a-InGaZnO4 model prepared by cooling at 3 K/ps, Ga atom (with a share of the trapped electrons; neighbours O at 1.88, 1.94 and 1.97 Å; nearest metal Zn at 2.44 Å; 1.76 Å from the defect) at an O vacancy (charge 0; the missing O was bonded to 1 In, 1 Ga and 2 Zn; nearest metals Zn at 1.7 Å, Ga at 1.8 Å, Zn at 2.3 Å, In at 2.4 Å and Zn at 2.9 Å) by DFT-r2SCAN (remark: such values missed their lab check; a learned potential made the glass; the sign means little, as η is near 1) -> nuclear quadrupole coupling constant C_Q of ⁷¹Ga 28.4 MHz, EFG asymmetry parameter η 0.93